* KCuBi<sub>2</sub>O<sub>6</sub> [R32]: r²SCAN (remark: doubtful: it includes the strain energy of another functional's geometry) ΔH<sub>mix</sub> relative to CuBiO<sub>3</sub> (R-3c) and KBiO<sub>3</sub> (R-3c) 81.25 meV/atom